Simulation summary

RhCo6Pt (P4/mmm, tetragonal), -1.5% biaxial strain in the (100) plane; PBEsol; magnetic moment 1.4 μB per atom
V4CdO10 (Amm2, orthorhombic); HSE12; magnetic moment 0.1 μB per atom
UAsSb (P4/nmm, tetragonal); mBEEF; magnetic moment 0.0 μB per atom
Co7SnAl4 (P-3m1, trigonal); PBEsol; magnetic moment 0.6 μB per atom
UNi2P2O10 (P-1, triclinic); HISS; magnetic moment 0.0 μB per atom
MgMnMo2O8 (P2, monoclinic), +1% biaxial strain in the (010) plane; SCAN0; magnetic moment 0.4 μB per atom
PbMnWO6 (P312, trigonal), spins up-up-down-down; LDA+U; magnetic moment 0.0 μB per atom
Hf4Fe3Rh (P4/mmm, tetragonal); PBEsol; magnetic moment 0.1 μB per atom
Co3Ni2AgIn2 (R3m, rhombohedral); r2SCAN; magnetic moment 0.8 μB per atom
Y2IrCo3 (R-3m, rhombohedral); HSE06; magnetic moment 0.7 μB per atom
IrCo2 (Fd-3m, cubic); PBEsol; magnetic moment 1.5 μB per atom
Co4Cu3 (I4/mmm); LDA; magnetic moment 0.8 μB per atom
FeCoNi6 (P4/mmm, tetragonal); HSE06; magnetic moment 1.3 μB per atom
Fe14AlSi (Cmmm); HSE12; magnetic moment 2.4 μB per atom
Mn5Tl2Al (I4/mmm, tetragonal); PBEsol (remark: not the ground state); magnetic moment 1.3 μB per atom
Sr2MnZnO2SeS (P3m1, trigonal); vdW-DF-cx; magnetic moment 0.6 μB per atom